DFT results

DFT-PBEsol predicts that Nb on W's site at the 1/2⟨111⟩ 71° mixed dislocation in W [Im-3m] (Burgers vector 1/2⟨111⟩, line along ⟨111⟩, glide plane (110), one defect per 8.2 Å of line) has a dNN(Nb) in the bulk of 2.74 angstrom and a q_Löwdin(Nb), bulk of 0.08 e.